Computed values

monoclinic hafnia (P2₁/c, #14), hydrogen–yttrium complex (Hᵢ–Y_Hf), N↑ − N↓ equivalent to 1 μB at q = -1 and 0 μB at q = -2, higher-lying local minimum at q = -1; HISS (remark: one charge is never the lowest (negative U); the pair isn't bound at some charges; such values missed their lab check); vertical luminescence energy for conduction-band electron capture, initial defect charge -1 0.98 eV; E_abs for electron photoemission to the conduction band from q = -2 (vertical) 5.04 eV